DFT results

- orthorhombic PbTi2O6 in Pbcn, temperature: 300: Boltzmann equation in r2SCAN isotropic average of the lattice thermal conductivity at 300 K at the r2SCAN level 3.96 W/m·K, smallest principal value of the lattice thermal conductivity tensor at 300 K from the Boltzmann transport equation with r²SCAN 3.06 W/m·K, r2SCAN Boltzmann-transport lattice thermal conductivity anisotropy (highest/lowest direction) at 300 K 1.47, mode-averaged phonon linewidth normalized by frequency at 300 K with the r2SCAN meta-GGA 2.7 %, relative coherence contribution to the lattice thermal conductivity at 300 K (BTE, r2SCAN) 18.63 %
- orthorhombic Mn3OF5 in Cmmm, temperature: 300: Boltzmann equation in r2SCAN (remark: without scattering by spins) isotropic average of the lattice thermal conductivity at 300 K at the r2SCAN level 5.36 W/m·K, smallest principal value of the lattice thermal conductivity tensor at 300 K from the Boltzmann transport equation with r²SCAN 4.38 W/m·K, r2SCAN Boltzmann-transport lattice thermal conductivity anisotropy (highest/lowest direction) at 300 K 1.61
- tetragonal Cu3PSe4 in I-42m, temperature: 300: Boltzmann equation in r2SCAN isotropic average of the lattice thermal conductivity at 300 K at the r2SCAN level 3.34 W/m·K, smallest principal value of the lattice thermal conductivity tensor at 300 K from the Boltzmann transport equation with r²SCAN 3.22 W/m·K, r2SCAN Boltzmann-transport lattice thermal conductivity anisotropy (highest/lowest direction) at 300 K 1.06, mean phonon Γ/ω at 300 K (r2SCAN BTE) 3.86 %, relative coherence contribution to the lattice thermal conductivity at 300 K (BTE, r2SCAN) 3.65 %
- tetragonal LaCoN3 in P4bm, temperature: 300: Boltzmann equation in r2SCAN (remark: without scattering by electrons or spins; metallic, and in good metals electrons carry most of the heat; the lattice part leaves out scattering by electrons, so may be too high) isotropic average of the lattice thermal conductivity at 300 K at the r2SCAN level 2.7 W/m·K, smallest principal value of the lattice thermal conductivity tensor at 300 K from the Boltzmann transport equation with r²SCAN 1.49 W/m·K, r2SCAN Boltzmann-transport lattice thermal conductivity anisotropy (highest/lowest direction) at 300 K 2.35